First-principles data

Task: estimate the r2SCAN result for an atomically thin sheet of WTe₂ (bilayer, 180° twist, Te on top of W).
Answer: E_vac − E_CBM 3.61 eV

Task: estimate the PET-OMat-S+D3(BJ) (machine-learned potential) result for AlBNAs (P-6m2).
Answer: elastic stiffness constant C44 3.30 GPa

Task: estimate the PBE result for Ti2MoWSe2S2 (P3m1) (1 + 1 superlattice).
Answer: enthalpy of formation -0.59 eV/atom

Q: What does PET-OMAD-S (machine-learned potential) give for Ga2AlInAs2Sb2 (Pm) (3 + 3 superlattice)?
A: The enthalpy of formation is -0.20 eV/atom.